Calculated properties

With HSE06 on r2SCAN geometries, we obtain for an extra Cu atom in amorphous MgAl2O4 (mean over cells' lowest sites) (remark: not checked against measurements; a learned potential made the glass) a (+/2+) defect level above the top of the valence band of 1.57 eV and a (-/+) defect level above the top of the valence band of 4.38 eV.

Calculations on Sb_Si in α-N4Si3 (Wyckoff 6c, CN = 4 (N), d_avg = 1.74 Å) with DD-RSH-CAM (remark: a charge may not be stable; the carriers may be the host's own; this method missed its lab check) yield a (3-/2-) defect level above the top of the valence band of 6.22 eV, a (3-/2-) defect level below the bottom of the conduction band of 1.03 eV, a (4-/3-) defect level above the top of the valence band of 6.37 eV and a (4-/3-) defect level below the bottom of the conduction band of 0.88 eV.

Calculations on P_O in monoclinic HfO2 in No. 14 (O site surrounded by 3 Hf atoms averaging 2.08 Å away, m_tot(q = +6) = 1 μB, m_tot(q = +5) = 0 μB, q = +5 not in its ground-state configuration) with HISS (remark: it has rearranged away from the named sites; one charge is never the lowest (negative U); an unsure charge correction; this method missed its lab check) yield a (5+/6+) defect level above the top of the valence band of 1.91 eV and a (5+/6+) defect level below the bottom of the conduction band of 4.66 eV.

With r2SCAN with HSE06 band edges, we obtain for B_In in cubic In2O3 (Wyckoff 24d, CN = 6 (O), d_avg = 2.19 Å) (remark: the carriers may be the host's own; a charge may not be stable; the host's gap may be too narrow; the carriers probably lie mostly on the host's atoms) a (2+/3+) defect level above the top of the valence band of 0.58 eV and a (2+/3+) defect level below the bottom of the conduction band of 2.03 eV.

Calculations on La_Si in hafnon (HfO4Si) with HSE06 (remark: less sure for a partly filled d or f shell; a charge may not be stable; the host's gap may be too narrow; not checked against measurements) yield a (2+/3+) defect level above the top of the valence band of 0.66 eV, a (2+/3+) defect level below the bottom of the conduction band of 6.55 eV, a (+/2+) defect level above the top of the valence band of 0.70 eV, a (+/2+) defect level below the bottom of the conduction band of 6.51 eV, a (0/+) defect level above the top of the valence band of 2.13 eV and a (0/+) defect level below the bottom of the conduction band of 5.09 eV.

Calculations on Va_O in sapphire (Al2O3) (lowest-energy structure taken separately for each charge) with r2SCAN (remark: not checked against measurements) yield a (0/+) defect level above the top of the valence band of 3.32 eV, a rate of change with pressure of E_T − E_V for the (+1/0) level of -12 meV/GPa and a rate of change with pressure of E_C − E_T for the (+1/0) level of 61 meV/GPa.

Calculations on Be on C's site in 4H-SiC in P63mc (on the 2a site with 4 Si neighbours at a mean 1.89 Å) with G0W0@r2SCAN + r2SCAN relaxation energies (remark: an unsure finite-size correction; the host's gap may be too narrow; not converged with the cell's size; not checked against measurements) yield a (3+/4+) defect level above the top of the valence band of 0.81 eV.

With r2SCAN+rVV10+SOC, we obtain for N on S's site in free-standing monolayer 1T-PtS2 (remark: such values missed their lab check) a (0/+) defect level above the top of the valence band of -0.24 eV, a (0/+) defect level below the bottom of the conduction band of 2.25 eV, a Fermi-level position of the +1/0 charge-state transition, with the vacuum level as zero of -6.84 eV, a (-/0) defect level above the top of the valence band of 1.77 eV, a (-/0) defect level below the bottom of the conduction band of 0.24 eV and a Fermi-level position of the 0/-1 charge-state transition, with the vacuum level as zero of -4.82 eV.

Calculations on C_W in 2H-Se2W in No. 194 with r2SCAN+rVV10 with HSE06 band edges (remark: a charge may not be stable) yield a (0/+) defect level above the top of the valence band of 0.09 eV and a (0/+) defect level below the bottom of the conduction band of 1.41 eV.

With HSE06, we obtain for Tc_Mg in rock-salt MgO (lowest-energy structure taken separately for each charge) (remark: not checked against measurements) a (0/+) defect level above the top of the valence band of 4.10 eV, a rate of change with pressure of E_T − E_V for the (+1/0) level of 0 meV/GPa and a rate of change with pressure of E_C − E_T for the (+1/0) level of 64 meV/GPa.

Calculations on Ga-site Sb in free-standing GaSe single layer with r2SCAN+rVV10+SOC (remark: such values missed their lab check) yield a (-/0) defect level above the top of the valence band of 2.03 eV, a (-/0) defect level below the bottom of the conduction band of 0.54 eV, a Fermi-level position of the 0/-1 charge-state transition, with the vacuum level as zero of -4.03 eV, a (2-/-) defect level above the top of the valence band of 2.80 eV, a (2-/-) defect level below the bottom of the conduction band of -0.24 eV and a Fermi-level position of the -1/-2 charge-state transition, with the vacuum level as zero of -3.25 eV.

With dielectric-dependent range-separated hybrid r2SCAN, we obtain for Ta on W's site in free-standing monolayer 2H-WS2 (remark: such values missed their lab check) a (-/0) defect level above the top of the valence band of 0.95 eV, a (-/0) defect level below the bottom of the conduction band of 1.98 eV and a Fermi-level position of the 0/-1 charge-state transition, with the vacuum level as zero of -5.48 eV.

With r2SCAN, we obtain for N on O's site in amorphous In-Ga oxide (In:Ga = 3:1) (at an O site originally bonded to Ga at 1.93 Å, In at 2.14 Å, In at 2.16 Å, In at 2.27 Å) (remark: a learned potential made the glass; not checked against measurements, and a related check on crystals missed; one site in one model) a (-/+) defect level above the top of the valence band of 0.85 eV.

Calculations on Te on As's site in zinc-blende AlAs in F-43m with DD-RSH-CAM + a hydrogenic model with r2SCAN's band mass (remark: this method missed its lab check) yield a (0/+) defect level above the top of the valence band of 2.19 eV and a (0/+) defect level below the bottom of the conduction band of 0.04 eV.

Calculations on Cr_Zr in monoclinic O2Zr in No. 14 (lowest-energy structure taken separately for each charge) with HSE06 (remark: not checked against measurements) yield a (-/0) defect level above the top of the valence band of 1.54 eV, a rate of change with pressure of E_T − E_V for the (0/-1) level of 7 meV/GPa and a rate of change with pressure of E_C − E_T for the (0/-1) level of -11 meV/GPa.

Calculations on the (O_i–O_i) defect complex in hexagonal La2O3 in No. 164 (lowest-energy structure taken separately for each charge) with DD-r2SCAN (remark: the pair may not be bound; not checked against measurements) yield a (2-/0) defect level above the top of the valence band of 2.30 eV, a rate of change with pressure of E_T − E_V for the (0/-2) level of 7 meV/GPa and a rate of change with pressure of E_C − E_T for the (0/-2) level of -4 meV/GPa.

With r2SCAN+rVV10 with HSE06 band edges, we obtain for Ti_Mo in 3R-MoS2 (remark: less sure for a partly filled d or f shell; this method missed its lab check) a (2-/-) defect level above the top of the valence band of 0.76 eV and a (2-/-) defect level below the bottom of the conduction band of 0.67 eV.

With G0W0@r2SCAN + r2SCAN relaxation energies, we obtain for Ga_Zr in O4SiZr in No. 141 (remark: a charge may not be stable; an unsure finite-size correction; the carriers may be the host's own; the host's gap may be too narrow; a doubtful quasiparticle; not converged with the cell's size; not checked against measurements) a (3-/2-) defect level above the top of the valence band of 6.58 eV.

With DD-RSH-CAM, we obtain for Ge_Ga in CuAu-ordered Ga0.5Al0.5As (alloy with an ordered atomic arrangement) (remark: not converged with the cell's size; a lower state may be missing; a charge may not be stable; this method missed its lab check) a (0/+) defect level above the top of the valence band of 1.75 eV, a (0/+) defect level below the bottom of the conduction band of 0.29 eV, a (-/0) defect level above the top of the valence band of 1.92 eV and a (-/0) defect level below the bottom of the conduction band of 0.12 eV.

Calculations on substitutional N on the O site in amorphous In-Zn-O (In:Zn = 2:1) (O site originally coordinated by two Zn at 1.96 and 2.04 Å and two In at 2.13 and 2.20 Å) with r2SCAN (remark: a learned potential made the glass; not checked against measurements, and a related check on crystals missed; one site in one model) yield a (-/+) defect level above the top of the valence band of 0.43 eV.

With HSE06, we obtain for Ge on Sn's site in free-standing monolayer 1T-SnSe2 (remark: such values missed their lab check) a (0/2+) defect level above the top of the valence band of 0.17 eV, a (0/2+) defect level below the bottom of the conduction band of 1.35 eV and a Fermi-level position of the +2/0 charge-state transition, with the vacuum level as zero of -6.40 eV.

With HSE06, we obtain for Mo_i in ordered InAs0.25P0.75 in No. 215 (alloy with an ordered atomic arrangement) (remark: a lower state may be missing; less sure for a partly filled d or f shell; a charge may not be stable; this method missed its lab check) a (3+/4+) defect level above the top of the valence band of 0.01 eV, a (3+/4+) defect level below the bottom of the conduction band of 1.14 eV, a (2+/3+) defect level above the top of the valence band of 0.27 eV, a (2+/3+) defect level below the bottom of the conduction band of 0.87 eV, a (+/2+) defect level above the top of the valence band of 0.78 eV and a (+/2+) defect level below the bottom of the conduction band of 0.36 eV.

With DD-RSH-CAM, we obtain for H_N in sinoite (N2OSi2) (remark: the host's gap may be too wide) a (0/2+) defect level above the top of the valence band of 3.06 eV, a (0/2+) defect level below the bottom of the conduction band of 5.05 eV, a (2-/0) defect level above the top of the valence band of 6.08 eV and a (2-/0) defect level below the bottom of the conduction band of 2.03 eV.

Calculations on one excess La atom in organosilicate low-k dielectric (SiCOH) with 1/4 of bridges as CH2 (most stable site in each amorphous cell, cell-averaged) with r2SCAN (remark: not checked against measurements; the glass is a bond-switching model) yield a (2+/3+) defect level above the top of the valence band of 1.53 eV, a (+/2+) defect level above the top of the valence band of 1.65 eV and a (0/+) defect level above the top of the valence band of 4.28 eV.